Calculated properties

When the 237Np Mössbauer parameters of Np2O2BrCl (No. 99) is calculated with r2SCAN, the mean isomer shift against NpAl2 is 29 mm/s.